clean copper (111) surface, RuO4 adsorbed on a full inhibitor layer of pivalic acid (bound by tBuCOOH → C5H9O2* + ½ H2; 3.4 per nm²), 1.48 nm² cell; r2SCAN+rVV10 (remark: the inhibitors move aside, over an unknown barrier); nearest-neighbour distance from the molecule's O to surface Cu 1.95 Å; vertical distance of the precursor's Ru above the undisturbed layer's highest heavy atom -2.4 Å; total Bader charge of the adsorbed molecule -2.02 e